Computed values

a free-standing (001) film of 6 cation layers cut from tetragonal (P42/nmc) HfO2 (indexed on a 3.6 × 3.6 × 5.2 Å cell, with 3 H2O taken up on each face per 25 Å² cell) was studied in r²SCAN on r²SCAN+rVV10 geometries (remark: not checked against measurements), where its energy of the crystal that it was cut from relative to the bulk monoclinic (P21/c) phase equals 147.5 meV per cation. Within r²SCAN on r²SCAN+rVV10 geometries, a polar o-phase (Pca21) Hf0.5Zr0.5O2 (001) film with 2 layers of metal ions and vacuum on both sides (bulk P ∥ c, alternating Hf/Zr planes, unpassivated, faces labeled by P as cut) (remark: not checked against measurements) is found to have an energy of the crystal that it was cut from relative to the bulk monoclinic (P21/c) phase of 55.3 meV per cation.